Relaxed structures from a DFT study of interstitial O at the coincidence interface of tetragonal MoSi2(110) with β-Si3N4(0001)

They can include metastable forms and reference structures, such as a clean host or a free molecule. Learned potentials proposed many of the starting structures, and made any amorphous part.

A periodic cell (Mo18N32OSi60), relaxed in r2SCAN with the first 23 atoms held:
111
Lattice="6.7653 3.9183 0 -6.7868 3.9183 0 -1.0811 -1.0037 25.6823" pbc="T T T"
Si 0.941 5.972 0.062
Si -1.413 4.756 0.24
Mo -3.772 3.502 0.374
Si 0.759 0.897 0.512
Mo 5.305 3.437 0.501
Si 3.086 4.744 0.546
Mo 0.748 3.453 0.586
N -0.237 2.461 22.421
N 4.633 2.502 22.407
N -4.623 2.764 22.398
Si 1.504 2.248 22.485
Si 3.913 4.116 22.478
Si 1.093 5.274 22.542
N 2.167 3.876 22.606
N -2.298 1.153 23.783
N 2.047 1.276 23.806
Si -4.085 3.576 23.821
Si -1.153 2.476 23.9
N -2.33 3.887 23.904
Si -1.728 5.633 23.895
N 0.05 5.395 23.954
Si -2.576 1.001 25.525
Si 1.743 1.267 25.553
Si -2.613 4.064 2.548
Si -0.353 0.136 2.634
Si 4.178 2.737 2.633
Si -4.855 2.768 2.626
Mo 1.923 1.442 2.705
Mo -2.601 1.468 2.711
Si -0.357 2.748 2.681
Si 1.924 4.059 2.682
Mo -0.347 5.369 2.682
Si 0.829 0.765 4.873
Si -1.446 2.068 4.919
Si 3.075 2.067 4.9
Mo -3.702 3.381 4.908
Mo 0.811 3.372 4.927
Mo 5.326 3.375 4.915
Si -1.445 4.684 4.86
Si 3.078 4.686 4.883
Si 0.797 5.982 4.883
Mo -2.549 1.386 7.139
Mo 1.976 1.382 7.13
Si -4.794 2.696 7.133
Si 4.225 2.692 7.139
Mo -0.297 5.302 7.121
Si -0.29 0.072 7.159
Si -0.284 2.693 7.157
Si -2.562 3.992 7.17
Si 1.955 3.997 7.167
Mo 0.848 3.303 9.336
Mo 5.396 3.287 9.326
Si 0.891 5.929 9.338
Si 0.871 0.712 9.399
Si -1.387 1.984 9.388
Si 3.082 2.015 9.409
Mo -3.649 3.299 9.398
Si -1.392 4.637 9.415
Si 3.115 4.574 9.427
Si -0.229 0.015 11.518
Mo -2.506 1.165 11.542
Si -2.24 3.735 11.509
Mo -0.101 5.289 11.486
Mo 1.893 1.364 11.597
Si 2.019 3.933 11.905
Si -4.615 2.586 12.037
Si -0.382 2.444 12.242
O -3.058 4.905 12.444
Si -2.039 6.374 12.474
N -4.846 2.9 13.819
N 2.019 4.045 13.885
Si 3.823 4.371 13.932
Si 0.794 5.425 13.866
Si 1.438 2.348 13.956
N -0.287 2.515 13.99
N 4.468 2.762 14.128
Si -4.196 3.744 15.211
N -2.447 3.992 15.188
N 1.922 1.452 15.345
Si -1.379 2.598 15.317
N -2.458 1.226 15.405
N -0.047 5.411 15.376
Si -1.795 5.62 15.36
N -4.702 2.908 16.687
N 2.089 3.956 16.712
Si 1.035 5.385 16.741
Si 1.39 2.327 16.758
N -0.37 2.523 16.751
N 4.569 2.547 16.814
Si 3.848 4.168 16.774
Si -4.169 3.74 18.128
N -2.384 1.069 18.209
N 1.883 1.434 18.169
Si -1.353 2.509 18.183
N -2.405 3.936 18.152
N 0.076 5.377 18.2
Si -1.689 5.558 18.192
Si 1.425 2.286 19.614
N -0.337 2.471 19.601
N 4.64 2.489 19.628
N -4.657 2.866 19.567
N 2.14 3.906 19.638
Si 3.902 4.102 19.625
Si 1.089 5.335 19.624
N -2.346 1.039 21.038
N 1.944 1.396 21.023
Si -1.306 2.467 21.043
Si -4.125 3.694 21.001
Si -1.647 5.514 21.032
N -2.363 3.892 21.075
N 0.11 5.322 21.075

A periodic cell (Mo18N32OSi60), relaxed in r2SCAN with the first 23 atoms held:
111
Lattice="6.7653 3.9183 0 -6.7868 3.9183 0 -1.0811 -1.0037 25.6823" pbc="T T T"
Si 0.941 5.972 0.062
Si -1.413 4.756 0.24
Mo -3.772 3.502 0.374
Si 0.759 0.897 0.512
Mo 5.305 3.437 0.501
Si 3.086 4.744 0.546
Mo 0.748 3.453 0.586
N -0.237 2.461 22.421
N 4.633 2.502 22.407
N -4.623 2.764 22.398
Si 1.504 2.248 22.485
Si 3.913 4.116 22.478
Si 1.093 5.274 22.542
N 2.167 3.876 22.606
N -2.298 1.153 23.783
N 2.047 1.276 23.806
Si -4.085 3.576 23.821
Si -1.153 2.476 23.9
N -2.33 3.887 23.904
Si -1.728 5.633 23.895
N 0.05 5.395 23.954
Si -2.576 1.001 25.525
Si 1.743 1.267 25.553
Si -0.387 0.185 2.646
Si -4.888 2.815 2.639
Si -2.645 4.108 2.561
Mo -2.635 1.51 2.729
Mo 1.889 1.486 2.722
Si -0.389 2.798 2.693
Si 4.146 2.788 2.652
Si 1.888 4.107 2.695
Mo -0.38 5.413 2.702
Si 0.765 0.851 4.896
Si -1.51 2.156 4.944
Si 3.013 2.153 4.923
Mo -3.761 3.462 4.938
Mo 5.268 3.462 4.942
Si -1.5 4.772 4.892
Si 3.016 4.778 4.911
Si 0.735 6.067 4.91
Mo 0.75 3.461 4.951
Si -0.38 0.189 7.207
Mo -2.628 1.504 7.184
Mo 1.89 1.504 7.155
Si -4.893 2.815 7.168
Si -0.369 2.814 7.181
Si 4.156 2.826 7.164
Si -2.648 4.115 7.19
Si 1.872 4.117 7.206
Mo -0.383 5.436 7.172
Si 3.037 2.193 9.348
Si 0.767 0.854 9.412
Mo -3.781 3.483 9.4
Mo 0.741 3.475 9.37
Si -1.474 4.776 9.438
Si -1.54 2.173 9.476
Mo 5.263 3.473 9.456
Si 2.995 4.804 9.496
Si 0.735 6.053 9.511
Si -0.473 0.596 11.544
Mo 1.939 1.59 11.467
Si -2.564 4.084 11.525
Mo -2.749 1.523 11.689
Si 1.869 4.047 11.678
Mo -0.359 5.36 11.717
Si 4.154 2.631 11.973
Si -0.438 2.859 12.287
Si -4.959 3.421 12.458
O -6.66 3.296 12.6
N 4.611 2.54 13.793
Si 1.578 2.177 13.869
N -4.513 2.601 13.894
Si 3.975 4.184 13.909
Si 1.098 5.126 13.931
N -0.147 2.512 13.992
N 2.23 3.832 14.03
N -2.317 3.881 15.149
Si -1.658 5.524 15.184
N 1.989 1.292 15.324
Si -1.242 2.486 15.296
Si -4.043 3.624 15.282
N 0.099 5.329 15.326
N -2.268 1.056 15.354
Si 1.481 2.223 16.731
N -0.276 2.439 16.749
N -4.578 2.791 16.722
N 2.185 3.856 16.73
Si 3.95 4.062 16.738
Si 1.128 5.285 16.75
N -2.118 6.36 16.677
N -2.337 3.865 18.127
Si -1.63 5.492 18.125
N -2.309 0.99 18.171
N 1.952 1.363 18.171
Si -1.284 2.437 18.163
Si -4.096 3.67 18.153
N 0.135 5.32 18.178
Si 1.467 2.244 19.604
N -0.296 2.425 19.595
N 4.675 2.441 19.568
N -4.614 2.821 19.583
N 2.176 3.867 19.63
Si 3.94 4.058 19.602
Si 1.123 5.294 19.627
N -2.326 1.011 21.019
N 1.964 1.379 21.029
Si -1.287 2.445 21.031
Si -4.106 3.677 21.009
Si -1.637 5.502 21.018
N -2.344 3.874 21.062
N 0.123 5.308 21.065

A periodic cell (Mo18N32OSi60), relaxed in r2SCAN with the first 23 atoms held:
111
Lattice="6.7653 3.9183 0 -6.7868 3.9183 0 -1.0811 -1.0037 25.6823" pbc="T T T"
Si 0.941 5.972 0.062
Si -1.413 4.756 0.24
Mo -3.772 3.502 0.374
Si 0.759 0.897 0.512
Mo 5.305 3.437 0.501
Si 3.086 4.744 0.546
Mo 0.748 3.453 0.586
N -0.237 2.461 22.421
N 4.633 2.502 22.407
N -4.623 2.764 22.398
Si 1.504 2.248 22.485
Si 3.913 4.116 22.478
Si 1.093 5.274 22.542
N 2.167 3.876 22.606
N -2.298 1.153 23.783
N 2.047 1.276 23.806
Si -4.085 3.576 23.821
Si -1.153 2.476 23.9
N -2.33 3.887 23.904
Si -1.728 5.633 23.895
N 0.05 5.395 23.954
Si -2.576 1.001 25.525
Si 1.743 1.267 25.553
Si -2.615 4.076 2.544
Si -0.355 0.151 2.631
Si -4.856 2.783 2.619
Si 4.175 2.751 2.631
Mo -2.6 1.48 2.703
Mo 1.923 1.454 2.699
Si -0.358 2.76 2.679
Si 1.922 4.071 2.679
Mo -0.348 5.384 2.669
Si 0.825 0.791 4.87
Si -1.451 2.092 4.91
Si 3.069 2.09 4.891
Mo -3.704 3.404 4.899
Mo 0.806 3.397 4.913
Mo 5.325 3.397 4.903
Si -1.444 4.707 4.857
Si 3.075 4.712 4.872
Si 0.793 6.004 4.869
Si -0.299 0.103 7.149
Mo -2.553 1.413 7.117
Mo 1.964 1.434 7.131
Si -4.809 2.726 7.115
Si 4.228 2.726 7.124
Si -2.566 4.024 7.141
Si 1.962 4.035 7.141
Mo -0.291 5.329 7.121
Si -0.287 2.73 7.155
Mo -3.655 3.361 9.32
Mo 5.376 3.351 9.327
Si 0.859 0.711 9.369
Si -1.413 2.036 9.367
Si 3.153 2.053 9.39
Mo 0.83 3.334 9.374
Si 3.095 4.648 9.406
Si -1.432 4.672 9.369
Si 0.869 5.988 9.388
Si -0.201 -0.003 11.535
Mo -2.547 1.361 11.533
Mo 1.994 1.394 11.513
Mo -0.185 5.303 11.514
O 0.57 3.224 11.574
Si -2.543 3.993 11.554
Si 2.349 3.828 11.95
Si 4.502 2.479 12.2
Si -4.645 2.901 12.227
Si -0.699 2.367 12.451
N 2.068 3.949 13.792
Si 1.539 2.195 13.94
Si 3.903 4.35 13.908
Si 0.852 5.357 13.899
N 4.483 2.69 13.971
N -4.817 2.781 13.985
N -0.203 2.517 14.052
N -2.427 3.947 15.163
Si -1.339 2.571 15.35
Si -4.174 3.684 15.287
Si -1.778 5.591 15.274
N -2.397 1.167 15.393
N 1.951 1.393 15.393
N -0.035 5.341 15.379
N -4.68 2.861 16.744
N 2.107 3.926 16.693
Si 1.41 2.298 16.772
N -0.349 2.496 16.778
N 4.589 2.511 16.753
Si 3.869 4.128 16.763
Si 1.044 5.349 16.753
N -2.398 3.912 18.147
N -2.372 1.039 18.198
N 1.898 1.417 18.188
Si -1.347 2.484 18.196
Si -4.16 3.719 18.162
N 0.081 5.353 18.202
Si -1.682 5.536 18.164
Si 1.428 2.276 19.623
N -0.334 2.455 19.609
N 4.642 2.472 19.605
N -4.654 2.853 19.589
N 2.142 3.896 19.634
Si 3.905 4.085 19.62
Si 1.09 5.324 19.631
N -2.345 1.029 21.032
N 1.948 1.392 21.029
Si -1.307 2.46 21.048
Si -4.123 3.69 21.013
Si -1.649 5.511 21.028
N -2.362 3.887 21.073
N 0.108 5.317 21.076

A periodic cell (Mo18N32OSi60), relaxed in r2SCAN with the first 23 atoms held:
111
Lattice="6.7653 3.9183 0 -6.7868 3.9183 0 -1.0811 -1.0037 25.6823" pbc="T T T"
Si 0.941 5.972 0.062
Si -1.413 4.756 0.24
Mo -3.772 3.502 0.374
Si 0.759 0.897 0.512
Mo 5.305 3.437 0.501
Si 3.086 4.744 0.546
Mo 0.748 3.453 0.586
N -0.237 2.461 22.421
N 4.633 2.502 22.407
N -4.623 2.764 22.398
Si 1.504 2.248 22.485
Si 3.913 4.116 22.478
Si 1.093 5.274 22.542
N 2.167 3.876 22.606
N -2.298 1.153 23.783
N 2.047 1.276 23.806
Si -4.085 3.576 23.821
Si -1.153 2.476 23.9
N -2.33 3.887 23.904
Si -1.728 5.633 23.895
N 0.05 5.395 23.954
Si -2.576 1.001 25.525
Si 1.743 1.267 25.553
Si -2.617 4.121 2.531
Si -0.359 0.197 2.622
Si -4.862 2.827 2.608
Si 4.17 2.798 2.628
Mo -2.602 1.526 2.688
Mo 1.921 1.503 2.684
Si -0.365 2.808 2.674
Si 1.916 4.12 2.668
Mo -0.349 5.426 2.656
Si -1.455 4.794 4.837
Si 0.816 0.873 4.855
Si -1.459 2.179 4.888
Si 3.064 2.175 4.87
Mo -3.714 3.487 4.873
Mo 0.798 3.483 4.897
Mo 5.315 3.482 4.883
Si 3.062 4.798 4.857
Si 0.782 6.091 4.85
Si -0.314 0.228 7.122
Mo -2.567 1.535 7.093
Mo 1.958 1.539 7.089
Si -4.833 2.842 7.088
Si 4.204 2.845 7.109
Si -0.302 2.855 7.125
Si 1.938 4.147 7.132
Si -2.575 4.152 7.108
Mo -0.32 5.466 7.084
Si 0.852 0.929 9.32
Si -1.411 2.213 9.342
Mo -3.681 3.516 9.264
Mo 0.834 3.51 9.297
Mo 5.35 3.525 9.295
Si 3.114 2.22 9.408
Si -1.421 4.83 9.36
Si 3.081 4.837 9.352
Si 0.814 6.106 9.365
Si -0.05 -0.006 11.396
Mo -2.612 1.624 11.433
Si -2.597 4.087 11.446
Mo 1.952 1.479 11.5
Mo -0.27 5.378 11.552
Si 1.699 3.898 11.88
Si -0.471 2.742 12.096
Si -4.726 2.953 12.205
Si -2.391 6.227 12.467
O 4.27 4.128 12.745
Si 1.306 2.054 13.841
N -0.441 2.332 13.869
N -4.828 2.648 13.949
N 1.888 3.862 13.857
Si 0.726 5.285 13.887
N 4.217 2.354 14.208
Si 3.584 3.93 14.247
N -2.519 3.764 15.245
N 1.767 1.257 15.327
Si -1.439 2.387 15.273
Si -4.27 3.58 15.28
N -2.496 0.979 15.436
N -0.106 5.247 15.412
Si -1.855 5.37 15.429
Si 1.321 2.17 16.732
N -0.432 2.374 16.717
N 2.055 3.799 16.707
N -4.746 2.757 16.752
Si 0.991 5.24 16.77
N 4.527 2.378 16.855
Si 3.817 3.995 16.86
N -2.403 0.96 18.227
N 1.843 1.328 18.166
Si -1.383 2.406 18.176
Si -4.204 3.634 18.157
N -2.438 3.824 18.177
N 0.05 5.25 18.235
Si -1.713 5.437 18.242
Si 1.407 2.217 19.604
N -0.353 2.405 19.585
N 4.626 2.419 19.646
N -4.678 2.797 19.602
N 2.129 3.836 19.64
Si 1.076 5.263 19.649
Si 3.889 4.029 19.657
N -2.35 1.01 21.032
N 1.935 1.365 21.024
Si -1.307 2.439 21.042
Si -4.132 3.667 21.008
N -2.368 3.86 21.079
N 0.101 5.282 21.091
Si -1.653 5.477 21.06

A periodic cell (Mo18N32OSi60), relaxed in r2SCAN with the first 23 atoms held:
111
Lattice="6.7653 3.9183 0 -6.7868 3.9183 0 -1.0811 -1.0037 25.6823" pbc="T T T"
Si 0.941 5.972 0.062
Si -1.413 4.756 0.24
Mo -3.772 3.502 0.374
Si 0.759 0.897 0.512
Mo 5.305 3.437 0.501
Si 3.086 4.744 0.546
Mo 0.748 3.453 0.586
N -0.237 2.461 22.421
N 4.633 2.502 22.407
N -4.623 2.764 22.398
Si 1.504 2.248 22.485
Si 3.913 4.116 22.478
Si 1.093 5.274 22.542
N 2.167 3.876 22.606
N -2.298 1.153 23.783
N 2.047 1.276 23.806
Si -4.085 3.576 23.821
Si -1.153 2.476 23.9
N -2.33 3.887 23.904
Si -1.728 5.633 23.895
N 0.05 5.395 23.954
Si -2.576 1.001 25.525
Si 1.743 1.267 25.553
Si -2.625 4.084 2.528
Si -0.366 0.16 2.619
Si -4.871 2.788 2.595
Si 4.159 2.757 2.613
Mo -0.361 5.388 2.646
Mo -2.613 1.488 2.689
Mo 1.911 1.463 2.681
Si -0.374 2.766 2.662
Si 1.912 4.08 2.668
Si 0.8 0.804 4.843
Si -1.471 4.72 4.814
Si 0.771 6.018 4.831
Si -1.47 2.103 4.884
Si 3.045 2.105 4.864
Mo -3.73 3.417 4.86
Mo 0.784 3.408 4.89
Mo 5.301 3.409 4.872
Si 3.051 4.722 4.855
Si -0.327 0.125 7.106
Mo -2.583 1.432 7.082
Mo 1.933 1.439 7.085
Si -4.839 2.742 7.059
Si -0.323 2.748 7.12
Si 4.184 2.738 7.08
Si -2.606 4.036 7.081
Si 1.92 4.045 7.137
Mo -0.329 5.351 7.054
Mo 5.324 3.376 9.247
Si -1.48 4.683 9.236
Si 0.836 0.777 9.345
Mo -3.688 3.365 9.259
Mo 0.813 3.402 9.328
Si 0.835 6.011 9.267
Si -1.439 2.053 9.362
Si 3.063 2.069 9.379
Si 3.071 4.683 9.381
Mo -0.312 5.262 11.332
Si -0.252 -0.122 11.386
Si -2.491 3.949 11.39
Mo -2.591 1.34 11.538
Mo 1.955 1.292 11.539
Si 2.249 3.719 11.822
Si 4.362 2.436 12.138
Si -0.414 2.058 12.342
Si -4.347 2.961 12.435
O -0.066 4.893 13.119
N 2.157 3.845 13.83
Si 1.563 2.109 13.899
N 4.599 2.609 13.917
Si 3.972 4.255 13.882
N -0.18 2.339 14.02
N -4.802 2.682 14.09
Si 1.064 5.155 14.23
N -2.379 3.884 15.167
Si -1.302 2.486 15.318
Si -1.705 5.529 15.268
N -2.363 1.09 15.379
N 2.007 1.354 15.395
Si -4.127 3.651 15.356
N 0.032 5.264 15.558
N 4.634 2.467 16.744
N 2.148 3.895 16.733
Si 1.445 2.259 16.77
N -0.316 2.441 16.765
N -4.628 2.831 16.812
Si 3.915 4.082 16.764
Si 1.099 5.32 16.894
N -2.339 1.011 18.194
N 1.934 1.402 18.203
Si -1.312 2.455 18.186
Si -4.116 3.709 18.206
N -2.357 3.891 18.162
Si -1.654 5.516 18.178
N 0.104 5.339 18.288
Si 1.449 2.269 19.629
N -0.312 2.44 19.609
N 4.651 2.461 19.607
N -4.625 2.843 19.621
Si 3.924 4.076 19.623
N 2.162 3.89 19.654
Si 1.116 5.318 19.689
N -2.333 1.025 21.031
N 1.962 1.39 21.037
Si -1.295 2.455 21.044
Si -4.106 3.693 21.031
Si -1.645 5.507 21.035
N -2.349 3.884 21.079
N 0.11 5.314 21.099

A periodic cell (Mo18N32OSi60), relaxed in r2SCAN with the first 23 atoms held:
111
Lattice="6.7653 3.9183 0 -6.7868 3.9183 0 -1.0811 -1.0037 25.6823" pbc="T T T"
Si 0.941 5.972 0.062
Si -1.413 4.756 0.24
Mo -3.772 3.502 0.374
Si 0.759 0.897 0.512
Mo 5.305 3.437 0.501
Si 3.086 4.744 0.546
Mo 0.748 3.453 0.586
N -0.237 2.461 22.421
N 4.633 2.502 22.407
N -4.623 2.764 22.398
Si 1.504 2.248 22.485
Si 3.913 4.116 22.478
Si 1.093 5.274 22.542
N 2.167 3.876 22.606
N -2.298 1.153 23.783
N 2.047 1.276 23.806
Si -4.085 3.576 23.821
Si -1.153 2.476 23.9
N -2.33 3.887 23.904
Si -1.728 5.633 23.895
N 0.05 5.395 23.954
Si -2.576 1.001 25.525
Si 1.743 1.267 25.553
Si -2.608 4.073 2.539
Si -0.347 0.147 2.629
Si 4.182 2.747 2.631
Si -4.85 2.777 2.615
Mo -2.593 1.477 2.701
Mo 1.93 1.451 2.694
Si -0.35 2.756 2.68
Si 1.93 4.068 2.677
Mo -0.34 5.379 2.664
Si -1.435 4.7 4.841
Si 0.838 0.781 4.866
Si -1.435 2.085 4.906
Si 3.082 2.083 4.888
Mo -3.692 3.397 4.888
Mo 0.82 3.389 4.912
Mo 5.337 3.389 4.899
Si 3.087 4.703 4.876
Si 0.806 5.998 4.864
Si -0.276 0.099 7.149
Mo -2.53 1.401 7.112
Mo 1.982 1.415 7.116
Si -4.786 2.72 7.099
Si 4.24 2.713 7.124
Si -2.544 4.018 7.13
Mo -0.277 5.321 7.099
Si -0.265 2.718 7.155
Si 1.97 4.013 7.161
Mo -3.605 3.348 9.278
Mo 5.402 3.334 9.316
Si 0.861 5.974 9.3
Si 0.89 0.709 9.398
Si -1.375 2.026 9.39
Si 3.136 2.025 9.395
Mo 0.872 3.373 9.392
Si 3.142 4.62 9.377
Si -1.39 4.653 9.367
Mo -2.563 1.309 11.515
Mo 1.988 1.31 11.532
Si -2.422 3.918 11.508
Mo -0.19 5.22 11.507
Si -0.273 -0.042 11.558
Si 2.21 3.734 11.849
O 2.017 5.588 11.799
Si -0.433 2.354 12.22
Si 4.422 2.397 12.198
Si -4.481 3.155 12.553
N 2.053 3.918 13.754
Si 1.496 2.165 13.883
Si 3.885 4.283 13.894
Si 0.802 5.269 13.938
N -0.242 2.459 13.962
N 4.464 2.628 13.965
N -4.83 2.701 14.129
N -2.456 3.912 15.173
Si -1.353 2.529 15.287
Si -1.804 5.554 15.287
N -2.404 1.12 15.372
N 1.922 1.384 15.373
Si -4.196 3.679 15.373
N -0.064 5.297 15.421
N -0.371 2.478 16.742
N 2.093 3.916 16.692
Si 1.388 2.289 16.754
N 4.568 2.49 16.758
N -4.704 2.85 16.803
Si 3.857 4.112 16.755
Si 1.027 5.331 16.779
N -2.381 1.029 18.189
N 1.885 1.418 18.183
Si -1.357 2.475 18.173
Si -4.173 3.719 18.194
N -2.411 3.905 18.156
N 0.065 5.339 18.224
Si -1.696 5.526 18.171
Si 1.419 2.278 19.617
N -0.343 2.453 19.596
N 4.633 2.469 19.609
N -4.665 2.852 19.612
N 2.136 3.897 19.637
Si 3.899 4.084 19.618
Si 1.082 5.321 19.643
N -2.347 1.028 21.03
N 1.945 1.395 21.027
Si -1.308 2.459 21.041
Si -4.125 3.694 21.021
Si -1.653 5.509 21.029
N -2.365 3.887 21.077
N 0.102 5.314 21.085

A periodic cell (Mo18N32OSi60), relaxed in r2SCAN with the first 23 atoms held:
111
Lattice="6.7653 3.9183 0 -6.7868 3.9183 0 -1.0811 -1.0037 25.6823" pbc="T T T"
Si 0.941 5.972 0.062
Si -1.413 4.756 0.24
Mo -3.772 3.502 0.374
Si 0.759 0.897 0.512
Mo 5.305 3.437 0.501
Si 3.086 4.744 0.546
Mo 0.748 3.453 0.586
N -0.237 2.461 22.421
N 4.633 2.502 22.407
N -4.623 2.764 22.398
Si 1.504 2.248 22.485
Si 3.913 4.116 22.478
Si 1.093 5.274 22.542
N 2.167 3.876 22.606
N -2.298 1.153 23.783
N 2.047 1.276 23.806
Si -4.085 3.576 23.821
Si -1.153 2.476 23.9
N -2.33 3.887 23.904
Si -1.728 5.633 23.895
N 0.05 5.395 23.954
Si -2.576 1.001 25.525
Si 1.743 1.267 25.553
Si -2.608 4.098 2.527
Si -0.349 0.172 2.617
Si -4.854 2.802 2.602
Si 4.177 2.771 2.619
Mo -0.341 5.404 2.647
Mo -2.593 1.504 2.681
Mo 1.93 1.478 2.676
Si -0.357 2.782 2.666
Si 1.928 4.096 2.662
Si 0.833 0.826 4.84
Si -1.44 4.749 4.829
Si 3.078 4.75 4.844
Si 0.799 6.047 4.842
Si -1.442 2.133 4.873
Si 3.079 2.127 4.861
Mo -3.697 3.442 4.863
Mo 0.815 3.437 4.881
Mo 5.332 3.436 4.87
Si -0.284 0.167 7.109
Mo -2.544 1.471 7.066
Mo 1.98 1.471 7.071
Si -4.804 2.772 7.08
Si -0.272 2.787 7.098
Si 4.227 2.783 7.083
Si -2.55 4.082 7.102
Si 1.958 4.081 7.116
Mo -0.291 5.396 7.072
Si 0.904 0.806 9.345
Si -1.363 2.138 9.267
Si 3.122 2.122 9.341
Mo -3.641 3.421 9.261
Mo 0.854 3.421 9.284
Mo 5.386 3.429 9.257
Si 3.085 4.708 9.325
Si -1.387 4.758 9.357
Si 0.854 6.03 9.372
Si -0.364 0.19 11.412
Mo -2.535 1.431 11.371
Si -2.54 3.97 11.428
Mo 1.995 1.472 11.513
Mo -0.231 5.387 11.55
Si 1.826 3.94 11.837
Si -0.403 2.735 12.148
Si -5.169 3.133 12.341
Si -2.467 6.137 12.379
O -2.751 1.421 13.201
Si 1.384 2.157 13.876
N -0.347 2.413 13.919
N 1.942 3.923 13.87
Si 0.734 5.283 13.912
N -4.978 2.773 14.01
N 4.373 2.662 14.076
Si 3.625 4.198 14.261
N -2.515 3.893 15.16
Si -1.422 2.485 15.279
Si -4.267 3.672 15.294
Si -1.852 5.525 15.35
N 1.854 1.375 15.353
N -0.118 5.283 15.418
N -2.481 1.095 15.581
N -0.416 2.454 16.736
N 2.056 3.882 16.741
Si 1.336 2.256 16.755
N 4.523 2.447 16.826
N -4.753 2.835 16.753
Si 0.985 5.31 16.774
Si 3.817 4.066 16.91
N 1.851 1.385 18.177
Si -1.378 2.449 18.185
Si -4.205 3.688 18.163
N -2.44 3.867 18.162
N 0.043 5.311 18.234
Si -1.719 5.481 18.213
N -2.392 1.004 18.282
Si 1.407 2.253 19.617
N -0.351 2.444 19.598
N 4.616 2.439 19.639
N -4.681 2.831 19.599
Si 1.072 5.297 19.647
N 2.127 3.87 19.657
Si 3.888 4.054 19.679
N 1.936 1.38 21.027
Si -1.309 2.454 21.047
Si -4.133 3.68 21.01
Si -1.656 5.489 21.049
N -2.345 1.024 21.052
N -2.371 3.872 21.08
N 0.098 5.3 21.091

A periodic cell (Mo18N32OSi60), relaxed in r2SCAN with the first 23 atoms held:
111
Lattice="6.7653 3.9183 0 -6.7868 3.9183 0 -1.0811 -1.0037 25.6823" pbc="T T T"
Si 0.941 5.972 0.062
Si -1.413 4.756 0.24
Mo -3.772 3.502 0.374
Si 0.759 0.897 0.512
Mo 5.305 3.437 0.501
Si 3.086 4.744 0.546
Mo 0.748 3.453 0.586
N -0.237 2.461 22.421
N 4.633 2.502 22.407
N -4.623 2.764 22.398
Si 1.504 2.248 22.485
Si 3.913 4.116 22.478
Si 1.093 5.274 22.542
N 2.167 3.876 22.606
N -2.298 1.153 23.783
N 2.047 1.276 23.806
Si -4.085 3.576 23.821
Si -1.153 2.476 23.9
N -2.33 3.887 23.904
Si -1.728 5.633 23.895
N 0.05 5.395 23.954
Si -2.576 1.001 25.525
Si 1.743 1.267 25.553
Si -2.597 4.08 2.539
Si -0.336 0.152 2.626
Si -4.838 2.784 2.62
Si 4.194 2.752 2.633
Mo -2.581 1.485 2.7
Mo 1.942 1.459 2.692
Si -0.34 2.763 2.684
Si 1.941 4.075 2.676
Mo -0.328 5.386 2.669
Si 0.856 0.794 4.858
Si -1.418 2.098 4.913
Si 3.103 2.096 4.883
Mo -3.672 3.408 4.89
Mo 0.84 3.402 4.915
Mo 5.358 3.403 4.897
Si -1.414 4.711 4.852
Si 3.108 4.717 4.88
Si 0.827 6.01 4.87
Si -0.251 0.117 7.143
Mo -2.51 1.424 7.124
Mo 2.019 1.421 7.101
Si -4.76 2.735 7.116
Si 4.27 2.737 7.115
Si -2.519 4.029 7.145
Mo -0.254 5.345 7.107
Si -0.246 2.729 7.156
Si 2.004 4.036 7.156
Si 3.162 2.089 9.32
Mo -3.611 3.378 9.334
Mo 0.899 3.369 9.309
Mo 5.439 3.363 9.302
Si 0.914 0.762 9.352
Si -1.371 2.066 9.438
Si -1.327 4.663 9.384
Si 0.932 5.977 9.353
Si 3.182 4.645 9.475
Si -0.195 0.053 11.493
Mo 1.941 1.52 11.466
Si -2.535 4.313 11.513
Mo -0.127 5.319 11.514
Mo -2.438 1.147 11.661
Si 1.965 4.017 11.938
Si -0.301 2.766 12.072
Si 4.679 2.612 12.36
Si -4.788 3.172 12.425
O -3.019 2.975 12.482
Si 1.361 2.118 13.865
N -0.401 2.38 13.851
N 1.929 3.877 13.908
Si 0.737 5.27 13.917
Si 3.687 4.191 14.002
N 4.391 2.601 14.071
N -4.982 2.735 14.069
Si -1.442 2.499 15.25
N -2.537 3.887 15.209
Si -4.28 3.651 15.336
N -2.517 1.112 15.394
N 1.822 1.351 15.351
N -0.134 5.254 15.413
Si -1.867 5.505 15.352
Si 1.323 2.258 16.741
N -0.436 2.446 16.706
N 2.034 3.882 16.725
N 4.511 2.469 16.801
N -4.768 2.82 16.781
Si 3.794 4.09 16.79
Si 0.966 5.297 16.771
N -2.419 1.016 18.202
N 1.836 1.39 18.169
Si -1.396 2.46 18.16
Si -4.219 3.692 18.172
N -2.455 3.884 18.163
N 0.023 5.313 18.231
Si -1.738 5.504 18.198
Si 1.395 2.261 19.607
N -0.367 2.443 19.581
N 4.607 2.458 19.629
N -4.692 2.836 19.606
N 2.113 3.88 19.644
Si 3.875 4.072 19.632
Si 1.058 5.303 19.641
N -2.356 1.025 21.032
N 1.929 1.386 21.022
Si -1.316 2.455 21.038
Si -4.138 3.686 21.01
Si -1.662 5.499 21.038
N -2.376 3.879 21.078
N 0.092 5.304 21.092
